Computed values

compound & symmetry & case & method & remark & result \\
\hline
V4Mo5 & C2/m & (110) surface, 14.9 Å film & vdW-DF2 & doubtful: it includes the strain energy of another functional's geometry & surface energy 2.48 J/m2 \\
cubic KVCl$_{6}$ & F-43m & neutral Va$_\text{K}$ defect, supercell size: 32 atoms & r²SCAN-L & - & largest spin moment on one atom 0.049 μB \\
(110) orthorhombic MgY$_{3}$Pd$_{2}$CuAl$_{2}$ surface & Amm2 & 7.5-Å-thick slab & hybrid DFT (HSE06) & doubtful: it includes the strain energy of another functional's geometry & surface energy 1.37 J/m2 \\
orthorhombic SrLu$_{2}$O$_{4}$ & Cmcm & In$_\text{Sr}$ defect, 1/4 substitution & mBEEF & - & net spin moment of the cell 0.999 μB; largest spin moment on one atom 0.426 μB \\